Calculated properties

r2SCAN+U run on BNa2O5U in Cmcm, (100)-oriented surface, top layer Na (out of NaO), then O (out of NaO) and UO3B finished: surface energy = 0.65 J/m2
r2SCAN+rVV10 run on ordered Hf0.5Ti0.5S2 in C2/m, (100)-oriented surface, top layer 2 S, then HfTi finished: surface energy = 0.17 J/m2